Computed values

A C atom (in C2H6Ga; bonded to 3 H and Ga; one of 2 alike) of the adsorbed product of the step GaMe3 → GaMe2* + Me* on clean TiN(100) slab (adsorption density 0.86 nm⁻²) was studied in PBEsol ΔSCF on r2SCAN+rVV10 geometries (remark: its lab check passed, but had no case like this; the program warned about the relaxation's electronic state; the product may have lower forms), where its C 1s binding energy (referenced to the Fermi level, calibrated to one measured line) equals 284.08 eV.
A C atom (in C12H10Co2O6; bonded to O and Co; one of 3 alike) of reacted dicobalt hexacarbonyl tert-butylacetylene (rearranged) on clean AlN(10-10) slab (adsorption density 0.59 nm⁻²) was studied in r2SCAN ΔSCF on r2SCAN+rVV10 geometries (remark: its lab check passed, but had no case like this; other products may be lower; less sure, as electrons probably drifted into a level that the hole pulls down), where its BE(C 1s) relative to E_vac of the surface prior to adsorption (single-line experimental calibration) equals 292.24 eV.
Within PBEsol ΔSCF on r2SCAN+rVV10 geometries, a C atom (in C2H6In; bonded to 3 H and In; one of 2 alike) of reacted InMe3 (split into C2H6In (on Ge) and CH3 (on Ge)) on Ge(100)-(2×1) with two H atoms per dimer, one at each end (adsorption density 0.78 nm⁻²) (remark: its lab check passed, but had no case like this; other products may be lower) is found to have a BE(C 1s) relative to E_vac of the surface prior to adsorption (single-line experimental calibration) of 288.50 eV.
Within HSE06 ΔSCF on r2SCAN+rVV10 geometries, a C atom (bonded to 3 H and Si; one of 3 alike) of intact adsorbed SiMe3F on hydroxylated monoclinic HfO2(-111) surface (2.3 terminal OH/nm², 2.3 bridging OH/nm²) (adsorption density 0.76 nm⁻²) (remark: its lab check passed, but had no case like this; at best metastable, as a reacted form is lower) is found to have a BE(C 1s) relative to E_vac of the surface prior to adsorption (single-line experimental calibration) of 290.08 eV.